First-principles data

r²SCAN+rVV10 predicts that a-Hf0.5Zr0.5O1.333N0.444 (remark: a learned potential made the glass) has a volumetric mass density of 7.673 g cm⁻³, a Young's modulus of elasticity of 135 GPa, an average cation coordination number of 6.15, an average bond distance of 2.133 Å and a formation energy of -3.16 eV/atom.

r²SCAN+rVV10 predicts that a-Al0.89Si0.11O0.964N0.394 (remark: a learned potential made the glass) has a volumetric mass density of 3.138 g cm⁻³, a Young's modulus of elasticity of 178 GPa, an average cation coordination number of 4.35, an average bond distance of 1.822 Å and a formation energy of -2.60 eV/atom.

r²SCAN+rVV10 predicts that a-Si22In17Te61 (remark: a learned potential made the glass) has a volumetric mass density of 4.865 g cm⁻³, a Young's modulus of elasticity of 20.8 GPa, a mean coordination number (MCN) of 2.92, an average bond distance of 2.669 Å and a formation energy of -0.120 eV/atom.

r²SCAN+rVV10 gives amorphous 59GeO2–41BaO (mol%) (remark: a learned potential made the glass) a volumetric mass density of 4.800 g cm⁻³, a Young's modulus of elasticity of 47.8 GPa, an average cation coordination number of 5.53, an average bond distance of 2.340 Å and a formation energy of -2.33 eV/atom.

r²SCAN+rVV10 gives amorphous Ga70Si30 oxide (remark: a learned potential made the glass) a volumetric mass density of 4.101 g cm⁻³, a Young's modulus of elasticity of 82.9 GPa, an average cation coordination number of 4.42, an average bond distance of 1.821 Å and a formation energy of -2.28 eV/atom.

r²SCAN+rVV10 gives a-Hf0.75Si0.25O0.8N0.8 (remark: a learned potential made the glass) a volumetric mass density of 8.414 g cm⁻³, a Young's modulus of elasticity of 153 GPa, an average cation coordination number of 5.45, an average bond distance of 2.056 Å and a formation energy of -2.50 eV/atom.

r²SCAN+rVV10 predicts that amorphous Zn66In18Ga16 oxide (remark: a learned potential made the glass) has a volumetric mass density of 5.820 g cm⁻³, a Young's modulus of elasticity of 92.1 GPa, an average cation coordination number of 4.42, an average bond distance of 2.002 Å and a formation energy of -1.67 eV/atom.

r²SCAN+rVV10 predicts that amorphous Ge26Sb6Te56Se12 (remark: a learned potential made the glass) has a volumetric mass density of 5.328 g cm⁻³, a Young's modulus of elasticity of 19.7 GPa, a mean coordination number (MCN) of 2.66, an average bond distance of 2.660 Å and a formation energy of 0.0100 eV/atom.